At the r2SCAN level, Ga<sub>4</sub>RhRu<sub>3</sub> in Pmmm, no. 47 shows a calculated bandgap of 0.00 eV.
According to r2SCAN+rVV10 shifted to the HSE06 gap, PbIBr<sub>2</sub> in C2/m, no. 12 has a calculated absorption onset energy minus bandgap of 0.35 eV, a direct-transition absorption onset at α = 10 × 10⁴ cm⁻¹ of 2.99 eV, a direct optical absorption coefficient α at λ = 589 nm of 0.00 per μm and an ideal solar cell efficiency for a 0.5 μm thick absorber with direct absorption only of 5.3 %.
According to r2SCAN, AlRhLa in Pnma, no. 62 has a nearest-neighbour Rh–Al distance of 2.57 Å and a nearest-neighbour La–Rh distance of 2.89 Å.
According to r2SCAN+rVV10 shifted to the HSE06 gap, C<sub>3</sub>H<sub>9</sub>Cl<sub>2</sub>N<sub>5</sub> in P-1, no. 2 has a long-wavelength refractive index of 1.70, an ε<sub>inf</sub> of 2.90, a real refractive index (589 nm) of 1.74, a Δn(λ → ∞) of 0.262, a birefringence value (Δn) at λ = 589 nm of 0.292 and a constringence of 31.
According to r2SCAN, KH<sub>2</sub>F<sub>3</sub> in C2/c, no. 15 has an electron effective mass m* of 0.59 m0.
At the r2SCAN level, Zn<sub>5</sub>Pd<sub>6</sub>Sc in Cmmm, no. 65 shows an incompressibility of 152 GPa.
According to r2SCAN+U+rVV10, MnCl4 in P2/c has an effective hole mass 2° away from the [101] direction of 2.2 m0, a b-axis hole mass m<sub>h</sub>,b of 2.6 m0 and an effective hole mass m<sub>h</sub> parallel to [10−1] of 8.2 m0.
At the r2SCAN+U level, SrCrSn2F8 in Pmmm shows a per-atom electron population of the occupied F(2p) states of 5.7 and a mean energy of the filled fluorine 2p states measured from the valence band edge of -5.11 eV.
According to r2SCAN, SrAgGa6 in P4/mmm has a ρλ product along the least favorable axis of 33.1 ×10⁻¹⁶ Ω m².
At the r2SCAN level, Nb6AlSb in Pm-3 shows a calculated bandgap of 0.00 eV.
At the r2SCAN level, InGaS2 in I4/mcm shows a Re ε<sub>r</sub> at 633 nm wavelength of 6.3 and an imaginary relative permittivity (2nk) at 633 nm of 2.6.
At the r2SCAN+rVV10 shifted to the HSE06 gap level, Ca<sub>2</sub>SCl<sub>2</sub> in R-3m, no. 166 shows a long-wavelength refractive index of 1.84, an ε<sub>inf</sub> of 3.38, a real refractive index (589 nm) of 1.88, a Δn(λ → ∞) of 0.036, a birefringence value (Δn) at λ = 589 nm of 0.040 and a constringence of 30.